Calculated properties

Compound, Space group, Method, Result
RbCsSiTeSe2, C2/m, r2SCAN+rVV10, "electrons per atom (filled shells, Cs 5p) 6.0; band centre from the valence band top (filled shells, Cs 5p) -8.17 eV; electrons per atom (filled shells, Rb 4p) 6.0; band centre from the valence band top (filled shells, Rb 4p) -10.75 eV; electrons per atom (filled shells, Si 3p) 2.3; electrons per atom (filled shells, Te 5s) 1.8"
GaAuCuMg, F-43m, r²SCAN, "electrons per atom (filled shells, Ga 4p) 3.1; band centre from the Fermi level (filled shells, Ga 4p) -3.81 eV"
C7H13ClN2O, P-1, r2SCAN+rVV10, "electrons per atom (filled shells, C 2p) 2.9; band centre from the valence band top (filled shells, C 2p) -5.32 eV; electrons per atom (filled shells, H 1s) 0.6; band centre from the valence band top (filled shells, H 1s) -5.74 eV; electrons per atom (filled shells, O 2p) 4.5; band centre from the valence band top (filled shells, O 2p) -4.57 eV"
YP3O9 (yttrium metaphosphate), P21/m, r²SCAN, "electrons per atom (filled shells, Y 4d) 1.1; band centre from the valence band top (filled shells, Y 4d) -3.18 eV; electrons per atom (filled shells, P 3p) 1.1; band centre from the valence band top (filled shells, P 3p) -5.43 eV; electrons per atom (filled shells, O 2p) 5.0; band centre from the valence band top (filled shells, O 2p) -2.60 eV"
GaZn6Mn, Amm2, r²SCAN, "electrons per atom (filled shells, Mn 3d) 5.8; band centre from the Fermi level (filled shells, Mn 3d) -3.03 eV; electrons per atom (filled shells, Zn 3d) 10; band centre from the Fermi level (filled shells, Zn 3d) -7.89 eV; electrons per atom (filled shells, Ga 4s) 1.6; band centre from the Fermi level (filled shells, Ga 4s) -6.89 eV"
Ga3Mg9Ba, C2/m, r²SCAN, "electrons per atom (filled shells, Ba 5p) 6.0; band centre from the Fermi level (filled shells, Ba 5p) -13.68 eV; electrons per atom (filled shells, Ga 4s) 1.6; band centre from the Fermi level (filled shells, Ga 4s) -6.13 eV; electrons per atom (filled shells, Ga 4p) 3.4; band centre from the Fermi level (filled shells, Ga 4p) -2.56 eV"
brownmillerite-type Cr2Ca2O5, -, r2SCAN+U, "electrons per atom (filled shells, Cr 3d) 4.1; band centre from the valence band top (filled shells, Cr 3d) -2.90 eV; electrons per atom (filled shells, O 2p) 5.2; band centre from the valence band top (filled shells, O 2p) -3.87 eV"
In5AgY, P4/mmm, r²SCAN, "electrons per atom (filled shells, Y 4d) 2.3; band centre from the Fermi level (filled shells, Y 4d) -2.50 eV; electrons per atom (filled shells, Ag 4d) 9.7; band centre from the Fermi level (filled shells, Ag 4d) -5.79 eV; electrons per atom (filled shells, In 5s) 1.2; band centre from the Fermi level (filled shells, In 5s) -5.66 eV"